Calculated properties

Crystal  Space group  Theory  Remark  Result
La2Sc2Si2C  I4/mmm  r²SCAN  -  unscreened plasma frequency 1.22 eV; Fermi-surface rms average of vF 4.20 ×10⁵ m/s; ρ0 × λ 148 ×10⁻¹⁶ Ω m²; min. plasma freq. 1.00 eV; largest intraband plasma frequency 1.32 eV; figure of merit ρλ along the optimal transport axis 134 ×10⁻¹⁶ Ω m²
C2H8Br2Si2  Pbca  r2SCAN+rVV10  -  ΔE(VB1–VB2) 0.00 eV
Sr10Bi3Sb3  P-62m  r2SCAN+rVV10  metallic, and in good metals electrons carry most of the heat  Pugh's ductility index (B/G) 1.46; vl 3.45 km/s; vt 2.06 km/s; mean sound speed 2.28 km/s; ΘD 204 K; minimal lattice thermal conductivity (k_min) 0.38 W/(m K)
Au4BiSb3  Pm-3m  r²SCAN  -  ħω_p (intraband, unscreened) 9.34 eV; lowest plasmon energy ħω_pl 9.49 eV; quasi-static Q_LSPR (−ε1/ε2) at 633 nm 0.98; solar absorptance αs (opaque) 16 %; visible light transmittance of a 10 nm film 14 %; mean ε2 over 800–2500 nm (interband only, no Drude term) 27